MnCu5Sn2 (P4/mmm) by r2SCAN (remark: metallic, and in good metals electrons carry most of the heat) → K/G 4.60, longitudinal acoustic velocity 4.10 km/s, S-wave velocity V_S 1.68 km/s, average elastic wave velocity v_m 1.91 km/s, Debye temperature (Θ_D) 233 K, glass limit of κ_lat 0.70 W/mK
HfOS (P4/nmm) by r2SCAN → K/G 1.90, longitudinal acoustic velocity 5.85 km/s, S-wave velocity V_S 3.25 km/s, average elastic wave velocity v_m 3.62 km/s, Debye temperature (Θ_D) 453 K, glass limit of κ_lat 1.2 W/mK
GeAs4Se8 (F-43m) by r2SCAN+rVV10 → K/G 6.33, longitudinal acoustic velocity 3.10 km/s, S-wave velocity V_S 1.12 km/s, average elastic wave velocity v_m 1.27 km/s, Debye temperature (Θ_D) 129 K, glass limit of κ_lat 0.34 W/mK
FePt6Cu (Fm-3m) by r2SCAN (remark: metallic, and in good metals electrons carry most of the heat) → K/G 2.90, longitudinal acoustic velocity 4.42 km/s, S-wave velocity V_S 2.15 km/s, average elastic wave velocity v_m 2.41 km/s, Debye temperature (Θ_D) 294 K, glass limit of κ_lat 0.81 W/mK
Ni5Ga (Cmmm) by r2SCAN (remark: metallic, and in good metals electrons carry most of the heat) → K/G 2.27, longitudinal acoustic velocity 5.95 km/s, S-wave velocity V_S 3.14 km/s, average elastic wave velocity v_m 3.51 km/s, Debye temperature (Θ_D) 471 K, glass limit of κ_lat 1.4 W/mK
V6CrGa (Pm-3) by r2SCAN (remark: metallic, and in good metals electrons carry most of the heat) → K/G 1.90, longitudinal acoustic velocity 6.58 km/s, S-wave velocity V_S 3.66 km/s, average elastic wave velocity v_m 4.08 km/s, Debye temperature (Θ_D) 513 K, glass limit of κ_lat 1.4 W/mK
YSc2ZnO (P4/mmm) by r2SCAN (remark: metallic, and in good metals electrons carry most of the heat) → K/G 1.37, longitudinal acoustic velocity 6.38 km/s, S-wave velocity V_S 3.88 km/s, average elastic wave velocity v_m 4.28 km/s, Debye temperature (Θ_D) 487 K, glass limit of κ_lat 1.1 W/mK
AgScSnSe3 (Cmcm) by r2SCAN → K/G 1.95, longitudinal acoustic velocity 3.49 km/s, S-wave velocity V_S 1.93 km/s, average elastic wave velocity v_m 2.15 km/s, Debye temperature (Θ_D) 218 K, glass limit of κ_lat 0.48 W/mK